At the vdW-DF-cx level, hexagonal gallium(II) sulfide shows a mass density of 3.91 g/cm³ and a signed distance to the hull of all other phases (positive above) of -85 meV atom⁻¹. When it is measured, the density is 3.86 g/cm³ (298 K). At the DFT-r2SCAN level, Si3Ta4W [I4/mcm] shows a mass density of 13.33 g/cm³, a signed distance to the hull of all other phases (positive above) of 17 meV atom⁻¹, a cohesive energy E_c of 7.29 eV per atom and a density of states at the Fermi energy of 0.60 per eV per atom. According to r2SCAN+rVV10, Br2SiTe7Y8 [P-1] has a mass density of 5.46 g/cm³, a signed distance to the hull of all other phases (positive above) of 40 meV atom⁻¹, a cohesive energy E_c of 4.96 eV per atom and a density of states at the Fermi energy of 0.33 per eV per atom. According to DFT-r2SCAN, Fe3Si [Fm-3m] has a mass density of 7.31 g/cm³, a signed distance to the hull of all other phases (positive above) of -13 meV atom⁻¹, a cohesive energy E_c of 4.87 eV per atom and a density of states at the Fermi energy of 0.69 per eV per atom. Experiment gives it a density of 7.25 g/cm³ (D0_3, from lattice parameters). At the r2SCAN+rVV10 level, HfS4Tl4 [P-1] shows a mass density of 7.92 g/cm³, a signed distance to the hull of all other phases (positive above) of -24 meV atom⁻¹ and a cohesive energy E_c of 4.10 eV per atom. At the r2SCAN+U level, V2O5 [I-4] shows a mass density of 3.71 g/cm³ and a signed distance to the hull of all other phases (positive above) of 64 meV atom⁻¹. As measured, V2O5 (rhombic, Pmmn) has a density of 3.357 g/cm³ (291 K). At the DFT-r2SCAN level, Zr2SbO2 [I4/mmm] shows a mass density of 7.07 g/cm³, a cohesive energy E_c of 6.42 eV per atom and a density of states at the Fermi energy of 0.303 per eV per atom. According to DFT-r2SCAN, SiW2 [I4/mcm] has a mass density of 15.20 g/cm³, a signed distance to the hull of all other phases (positive above) of 21 meV atom⁻¹, a cohesive energy E_c of 7.00 eV per atom and a density of states at the Fermi energy of 0.54 per eV per atom. At the r2SCAN+rVV10 level, Cd11Hg6PbS12Se6 [P1] shows a mass density of 6.07 g/cm³, a signed distance to the hull of all other phases (positive above) of 50 meV atom⁻¹ and a cohesive energy E_c of 2.64 eV per atom. According to DFT-r2SCAN, Cr3O5 [Cmcm] has a mass density of 4.59 g/cm³, a signed distance to the hull of all other phases (positive above) of 50 meV atom⁻¹, a cohesive energy E_c of 5.37 eV per atom and a density of states at the Fermi energy of 0.59 per eV per atom. According to DFT-r2SCAN, Al5O12Sc3 [Ia-3d] has a mass density of 3.86 g/cm³, a signed distance to the hull of all other phases (positive above) of 26 meV atom⁻¹ and a cohesive energy E_c of 6.69 eV per atom. At the DFT-r2SCAN level, ThCr2Si2-type Co2Si2Sm shows a mass density of 7.23 g/cm³, a signed distance to the hull of all other phases (positive above) of -82 meV atom⁻¹ and a density of states at the Fermi energy of 0.46 per eV per atom. According to DFT-r2SCAN, Fe6GaSb3 [P63/m] has a mass density of 7.48 g/cm³, a signed distance to the hull of all other phases (positive above) of 134 meV atom⁻¹, a cohesive energy E_c of 3.77 eV per atom and a density of states at the Fermi energy of 0.44 per eV per atom. According to DFT-r2SCAN, CsF2O10RbTa4 [I-4m2] has a mass density of 6.51 g/cm³, a signed distance to the hull of all other phases (positive above) of -1 meV atom⁻¹ and a cohesive energy E_c of 6.64 eV per atom. According to DFT-r2SCAN, CuNi11Sn2Te4 [P4mm] has a mass density of 8.74 g/cm³, a signed distance to the hull of all other phases (positive above) of 43 meV atom⁻¹, a cohesive energy E_c of 4.07 eV per atom and a density of states at the Fermi energy of 0.52 per eV per atom. According to DFT-r2SCAN, Ca3Ru4Si4 [I4/mmm] has a mass density of 5.19 g/cm³, a signed distance to the hull of all other phases (positive above) of 3 meV atom⁻¹, a cohesive energy E_c of 5.30 eV per atom and a density of states at the Fermi energy of 0.29 per eV per atom.